First-principles data

According to DFT-r2SCAN, Ru4IrCo [P3m1] has a magnetic moment per atom of 0.29 μB/atom.

At the rVV10 level, tetragonal CS2 [P42/mnm] (at a pressure of 1.5 GPa) shows a conduction-band effective mass of 0.86 mₑ.

At the HSE06+D3 level, monoclinic C5FeO5 [C2/c] (remark: doubtful) shows a hole eff. mass (directional harmonic avg.) of 6.828 mₑ.

At the DFT-PBEsol level, rhombohedral Fe17Sc2 [R-3m] (in the unit cell of Y2Fe17) shows a magnetic moment per atom of 1.72 μB/atom.

At the MACE-MPA-0 (machine-learned potential) level, orthorhombic NiIrFeV [Pmmm] shows a G_Hill of 130.7 GPa, an E_Hill of 331.7 GPa, a Poisson's ratio (Voigt–Reuss–Hill average) of 0.269, a speed of sound (longitudinal, polycrystalline) of 5.881 km s⁻¹, a v_t (polycrystal) of 3.308 km s⁻¹ and a θ_D^el of 473.1 K.

At the PET-OMAD-S (machine-learned potential) level, tetragonal Hg2GeTe4 [I-42m] shows a G_Hill of 9.62 GPa, an E_Hill of 25.12 GPa, a single-crystal elastic constant C11 of 32.22 GPa, a single-crystal elastic constant C12 of 10.35 GPa, a single-crystal elastic constant C13 of 20.22 GPa and a single-crystal elastic constant C33 of 31.21 GPa.

At the MACE-MPA-0 (machine-learned potential) level, rhombohedral Pb2ZnPtO6 [R3] (R3 ordering, 40% unlike pairs) shows an E − E(R3 order, 68% unlike pairs) of -4.376 meV per atom.

At the SCAN level, rhombohedral W2ZnY2Pb2O12 [R-3] (biaxially strained by +1% in the (0001) plane) shows a calculated bandgap of 2.85 eV.

According to DFT-r2SCAN, rhombohedral Al4RuRh2 [R3m] (biaxially strained by -1% in the (0001) plane) has a lattice strain perpendicular to the (0001) planes of 0.446 %.

According to WC, CsCl-type PdMn (biaxially strained by -1.2% in the (001) plane) (remark: not the ground state; doubtful) has a strain energy of -1.452 meV per atom.

At the SevenNet-0 (machine-learned potential) level, trigonal Mg7CdS6Se2 [P3m1] shows a volume of 24.4 A^3/atom.

According to MACE-MPA-0 (machine-learned potential), monoclinic W8NbTa2 [C2/m] (at a pressure of 1.5 GPa) has a volume of 16.5 A^3/atom.

At the SevenNet-0+D3(BJ) (machine-learned potential) level, triclinic CsIBr6 [P-1] (initialized in the P-1 phase) shows a volume of 38.2 A^3/atom.

According to SevenNet-l3i5 (machine-learned potential), tetragonal ZnLi2GeS4 [I-42m] has a single-crystal elastic constant C44 of 20.55 GPa, a Poisson's ratio (Voigt–Reuss–Hill average) of 0.313, a speed of sound (longitudinal, polycrystalline) of 4.909 km s⁻¹, a v_t (polycrystal) of 2.559 km s⁻¹ and a θ_D^el of 312.8 K.

At the PET-OMat-S (machine-learned potential) level, rhombohedral Ir3Ce [R-3m] (+1.6% strain along [11-20], no Poisson relaxation) shows a strain energy of 4.261 meV per atom and a uniaxial normal stress (compression negative) of 4.651 GPa.

At the GFN1-xTB (tight binding) level, NbW3S3Se5 [P3m1] (remark: doubtful: it relaxed to a cell whose proportions differ from the given one's by over 8%) shows a volume of 17.8 A^3/atom.